Relaxed structures from a DFT study of CH4 adsorbed on GaN(10-10), with one OH on each top Ga and one H on each top N

They can include metastable forms and reference structures, such as a clean host or a free molecule. Learned potentials proposed many of the starting structures, and made any amorphous part.

A slab (CGa48H28N48O12), relaxed in r2SCAN+rVV10 with the first 66 atoms held:
137
Lattice="10.8451 0 0 -4.9375 9.0948 0 0 0 31" pbc="T T F"
H 3.904 1.335 5
H 6.695 2.85 5.001
H -1.358 4.366 5.001
H 1.434 5.881 5.001
H 4.227 7.397 5
H -3.826 8.913 5
O 1.875 0.175 5.474
O 4.667 1.692 5.474
O 7.458 3.207 5.474
O -0.595 4.723 5.474
O 2.197 6.238 5.474
O 4.99 7.754 5.474
H 8.355 1.286 6.27
H 0.302 2.801 6.27
H 3.094 4.317 6.27
H 5.886 5.833 6.27
H -2.167 7.349 6.27
H 0.626 8.865 6.27
Ga 1.416 0.73 7.147
Ga 4.208 2.245 7.147
Ga 7 3.761 7.147
Ga -1.053 5.277 7.147
Ga 1.739 6.793 7.147
Ga 4.531 8.308 7.147
N 8.535 0.926 7.213
N 0.482 2.442 7.213
N 3.275 3.957 7.213
N 6.067 5.473 7.213
N -1.986 6.989 7.213
N 0.806 8.505 7.213
Ga 6.812 0.773 8.089
N 3.098 0.956 8.089
Ga -1.241 2.288 8.089
N 5.89 2.471 8.09
Ga 1.551 3.804 8.089
N -2.163 3.987 8.09
Ga 4.343 5.32 8.089
N 0.629 5.503 8.089
Ga -3.71 6.836 8.089
N 3.421 7.019 8.089
Ga -0.918 8.352 8.089
N -4.632 8.535 8.089
Ga 0.002 0.001 9.917
N 7.124 0.199 9.915
Ga 2.794 1.516 9.917
N -0.929 1.715 9.915
Ga 5.586 3.032 9.918
N 1.863 3.231 9.915
Ga -2.467 4.548 9.918
N 4.656 4.747 9.915
Ga 0.325 6.064 9.917
N -3.397 6.262 9.915
Ga 3.117 7.58 9.917
N -0.605 7.778 9.915
Ga 5.424 0.001 10.837
N 1.702 0.199 10.839
Ga 8.216 1.518 10.838
N 4.494 1.715 10.839
Ga 0.163 3.033 10.837
N 7.285 3.231 10.84
Ga 2.955 4.549 10.837
N -0.767 4.746 10.839
Ga 5.747 6.064 10.838
N 2.025 6.262 10.839
Ga -2.306 7.58 10.837
N 4.817 7.778 10.839
Ga 1.397 0.759 12.671
N 8.522 0.957 12.669
Ga 4.19 2.276 12.67
N 0.466 2.471 12.668
Ga 6.982 3.791 12.672
N 3.26 3.988 12.666
Ga -1.072 5.306 12.671
N 6.053 5.504 12.669
Ga 1.72 6.823 12.67
N -2.002 7.019 12.668
Ga 4.513 8.339 12.671
N 0.791 8.535 12.666
Ga 6.82 0.759 13.586
N 3.099 0.956 13.59
Ga -1.233 2.275 13.592
N 5.89 2.472 13.593
Ga 1.559 3.791 13.584
N -2.163 3.988 13.597
Ga 4.351 5.306 13.586
N 0.628 5.504 13.592
Ga -3.701 6.822 13.591
N 3.421 7.019 13.591
Ga -0.909 8.338 13.586
N -4.632 8.535 13.594
Ga -0.006 0.017 15.418
N 7.125 0.198 15.411
Ga 2.787 1.533 15.414
N -0.928 1.714 15.424
Ga 5.579 3.048 15.418
N 1.868 3.231 15.408
Ga -2.472 4.563 15.423
N 4.658 4.745 15.412
Ga 0.318 6.078 15.418
N -3.396 6.26 15.423
Ga 3.109 7.595 15.416
N -0.603 7.776 15.412
N 1.72 0.171 16.288
N 4.512 1.685 16.29
N 7.304 3.201 16.297
N -0.746 4.714 16.297
N 2.043 6.232 16.291
N 4.834 7.75 16.29
Ga 8.227 1.485 16.357
Ga 0.187 3.001 16.358
Ga 2.971 4.518 16.352
Ga 5.758 6.035 16.355
Ga -2.289 7.555 16.356
Ga 0.501 9.065 16.353
H 1.519 0.524 17.229
H 4.307 2.031 17.233
H 7.104 3.548 17.241
H -0.945 5.058 17.243
H 1.84 6.578 17.235
H 4.628 8.096 17.233
O 8.407 0.758 18.02
O 0.474 2.321 18.022
O 3.189 3.829 18.024
O 5.93 5.336 18.029
O -2.05 6.898 18.036
O 0.718 8.38 18.027
H 1.219 2.769 18.449
H 3.91 4.275 18.49
H 6.617 5.779 18.542
H -1.317 7.344 18.482
H 1.449 8.817 18.484
H 9.054 1.229 18.558
H -2.247 4.79 19.335
H 7.748 3.237 19.563
H -1.313 3.297 19.587
C 8.617 3.829 19.848
H 8.591 3.998 20.923

A slab (CGa48H28N48O12), relaxed in r2SCAN+rVV10 with the first 66 atoms held:
137
Lattice="10.8451 0 0 -4.9375 9.0948 0 0 0 31" pbc="T T F"
H 3.904 1.335 5
H 6.695 2.85 5.001
H -1.358 4.366 5.001
H 1.434 5.881 5.001
H 4.227 7.397 5
H -3.826 8.913 5
O 1.875 0.175 5.474
O 4.667 1.692 5.474
O 7.458 3.207 5.474
O -0.595 4.723 5.474
O 2.197 6.238 5.474
O 4.99 7.754 5.474
H 8.355 1.286 6.27
H 0.302 2.801 6.27
H 3.094 4.317 6.27
H 5.886 5.833 6.27
H -2.167 7.349 6.27
H 0.626 8.865 6.27
Ga 1.416 0.73 7.147
Ga 4.208 2.245 7.147
Ga 7 3.761 7.147
Ga -1.053 5.277 7.147
Ga 1.739 6.793 7.147
Ga 4.531 8.308 7.147
N 8.535 0.926 7.213
N 0.482 2.442 7.213
N 3.275 3.957 7.213
N 6.067 5.473 7.213
N -1.986 6.989 7.213
N 0.806 8.505 7.213
Ga 6.812 0.773 8.089
N 3.098 0.956 8.089
Ga -1.241 2.288 8.089
N 5.89 2.471 8.09
Ga 1.551 3.804 8.089
N -2.163 3.987 8.09
Ga 4.343 5.32 8.089
N 0.629 5.503 8.089
Ga -3.71 6.836 8.089
N 3.421 7.019 8.089
Ga -0.918 8.352 8.089
N -4.632 8.535 8.089
Ga 0.002 0.001 9.917
N 7.124 0.199 9.915
Ga 2.794 1.516 9.917
N -0.929 1.715 9.915
Ga 5.586 3.032 9.918
N 1.863 3.231 9.915
Ga -2.467 4.548 9.918
N 4.656 4.747 9.915
Ga 0.325 6.064 9.917
N -3.397 6.262 9.915
Ga 3.117 7.58 9.917
N -0.605 7.778 9.915
Ga 5.424 0.001 10.837
N 1.702 0.199 10.839
Ga 8.216 1.518 10.838
N 4.494 1.715 10.839
Ga 0.163 3.033 10.837
N 7.285 3.231 10.84
Ga 2.955 4.549 10.837
N -0.767 4.746 10.839
Ga 5.747 6.064 10.838
N 2.025 6.262 10.839
Ga -2.306 7.58 10.837
N 4.817 7.778 10.839
Ga 1.397 0.759 12.671
N 8.522 0.957 12.669
Ga 4.189 2.275 12.67
N 0.466 2.471 12.668
Ga 6.981 3.791 12.672
N 3.26 3.988 12.666
Ga -1.072 5.306 12.671
N 6.053 5.505 12.67
Ga 1.721 6.823 12.67
N -2.003 7.019 12.669
Ga 4.513 8.339 12.672
N 0.792 8.535 12.666
Ga 6.82 0.759 13.586
N 3.097 0.956 13.592
Ga -1.233 2.274 13.592
N 5.89 2.471 13.592
Ga 1.559 3.79 13.586
N -2.163 3.988 13.594
Ga 4.351 5.306 13.586
N 0.63 5.503 13.59
Ga -3.702 6.822 13.593
N 3.422 7.02 13.593
Ga -0.909 8.339 13.584
N -4.632 8.536 13.597
Ga -0.003 0.015 15.424
N 7.127 0.198 15.412
Ga 2.786 1.531 15.418
N -0.927 1.713 15.424
Ga 5.578 3.048 15.416
N 1.865 3.228 15.411
Ga -2.474 4.564 15.419
N 4.656 4.745 15.411
Ga 0.318 6.08 15.414
N -3.397 6.262 15.426
Ga 3.11 7.595 15.418
N -0.601 7.779 15.407
N 1.722 0.167 16.298
N 4.512 1.685 16.291
N 7.303 3.202 16.291
N -0.749 4.719 16.288
N 2.043 6.232 16.29
N 4.835 7.748 16.297
Ga 8.226 1.488 16.355
Ga 0.18 3.008 16.356
Ga 2.97 4.517 16.353
Ga 5.757 6.032 16.358
Ga -2.282 7.55 16.359
Ga 0.502 9.065 16.352
H 1.523 0.512 17.242
H 4.309 2.03 17.235
H 7.096 3.547 17.234
H -0.949 5.071 17.23
H 1.839 6.577 17.233
H 4.634 8.095 17.241
O 8.397 0.786 18.028
O 0.422 2.354 18.037
O 3.185 3.831 18.026
O 5.929 5.3 18.019
O -1.989 6.872 18.023
O 0.719 8.377 18.024
H -1.244 7.321 18.447
H 9.084 1.228 18.543
H 1.159 2.799 18.478
H 3.918 4.268 18.482
H 1.44 8.822 18.49
H 6.564 5.773 18.569
H 0.209 0.289 19.391
H -3.793 7.872 19.451
H 5.271 7.824 19.58
C 6.169 8.388 19.829
H 6.242 8.475 20.912

A slab (CGa48H28N48O12), relaxed in r2SCAN+rVV10 with the first 66 atoms held:
137
Lattice="10.8451 0 0 -4.9375 9.0948 0 0 0 31" pbc="T T F"
H 3.904 1.335 5
H 6.695 2.85 5.001
H -1.358 4.366 5.001
H 1.434 5.881 5.001
H 4.227 7.397 5
H -3.826 8.913 5
O 1.875 0.175 5.474
O 4.667 1.692 5.474
O 7.458 3.207 5.474
O -0.595 4.723 5.474
O 2.197 6.238 5.474
O 4.99 7.754 5.474
H 8.355 1.286 6.27
H 0.302 2.801 6.27
H 3.094 4.317 6.27
H 5.886 5.833 6.27
H -2.167 7.349 6.27
H 0.626 8.865 6.27
Ga 1.416 0.73 7.147
Ga 4.208 2.245 7.147
Ga 7 3.761 7.147
Ga -1.053 5.277 7.147
Ga 1.739 6.793 7.147
Ga 4.531 8.308 7.147
N 8.535 0.926 7.213
N 0.482 2.442 7.213
N 3.275 3.957 7.213
N 6.067 5.473 7.213
N -1.986 6.989 7.213
N 0.806 8.505 7.213
Ga 6.812 0.773 8.089
N 3.098 0.956 8.089
Ga -1.241 2.288 8.089
N 5.89 2.471 8.09
Ga 1.551 3.804 8.089
N -2.163 3.987 8.09
Ga 4.343 5.32 8.089
N 0.629 5.503 8.089
Ga -3.71 6.836 8.089
N 3.421 7.019 8.089
Ga -0.918 8.352 8.089
N -4.632 8.535 8.089
Ga 0.002 0.001 9.917
N 7.124 0.199 9.915
Ga 2.794 1.516 9.917
N -0.929 1.715 9.915
Ga 5.586 3.032 9.918
N 1.863 3.231 9.915
Ga -2.467 4.548 9.918
N 4.656 4.747 9.915
Ga 0.325 6.064 9.917
N -3.397 6.262 9.915
Ga 3.117 7.58 9.917
N -0.605 7.778 9.915
Ga 5.424 0.001 10.837
N 1.702 0.199 10.839
Ga 8.216 1.518 10.838
N 4.494 1.715 10.839
Ga 0.163 3.033 10.837
N 7.285 3.231 10.84
Ga 2.955 4.549 10.837
N -0.767 4.746 10.839
Ga 5.747 6.064 10.838
N 2.025 6.262 10.839
Ga -2.306 7.58 10.837
N 4.817 7.778 10.839
Ga 1.398 0.76 12.672
N 8.521 0.956 12.666
Ga 4.188 2.275 12.671
N 0.469 2.473 12.668
Ga 6.981 3.791 12.671
N 3.258 3.987 12.668
Ga -1.071 5.307 12.671
N 6.052 5.503 12.667
Ga 1.72 6.822 12.671
N -2 7.02 12.669
Ga 4.513 8.339 12.67
N 0.789 8.534 12.669
Ga 6.82 0.76 13.584
N 3.098 0.957 13.597
Ga -1.233 2.275 13.586
N 5.889 2.472 13.593
Ga 1.559 3.79 13.592
N -2.163 3.987 13.591
Ga 4.351 5.306 13.586
N 0.629 5.503 13.594
Ga -3.702 6.822 13.586
N 3.422 7.019 13.59
Ga -0.91 8.338 13.593
N -4.631 8.536 13.593
Ga -0.005 0.016 15.418
N 7.128 0.2 15.407
Ga 2.788 1.531 15.424
N -0.927 1.713 15.411
Ga 5.578 3.046 15.418
N 1.865 3.228 15.424
Ga -2.475 4.564 15.416
N 4.657 4.744 15.411
Ga 0.318 6.08 15.419
N -3.397 6.261 15.411
Ga 3.11 7.596 15.414
N -0.605 7.778 15.426
N 1.719 0.169 16.297
N 4.514 1.683 16.298
N 7.304 3.2 16.291
N -0.75 4.718 16.291
N 2.043 6.235 16.288
N 4.835 7.747 16.29
Ga 8.232 1.486 16.351
Ga 0.173 3.003 16.355
Ga 2.972 4.524 16.356
Ga 5.761 6.033 16.353
Ga -2.296 7.548 16.358
Ga 0.51 9.065 16.359
H 1.518 0.516 17.241
H 4.315 2.027 17.243
H 7.101 3.546 17.234
H -0.957 5.064 17.234
H 1.843 6.588 17.23
H 4.63 8.093 17.233
O 8.447 0.797 18.024
O 0.34 2.303 18.029
O 3.212 3.869 18.037
O 5.977 5.347 18.026
O -2.125 6.814 18.019
O 0.804 8.387 18.023
H 1.55 8.836 18.446
H 9.168 1.243 18.49
H 1.026 2.744 18.545
H 3.949 4.314 18.479
H 6.71 5.783 18.482
H -1.492 7.287 18.57
H 2.996 1.792 19.366
H 3.936 0.284 19.454
H 2.153 0.232 19.567
C 3.048 0.802 19.817
H 3.109 0.905 20.899
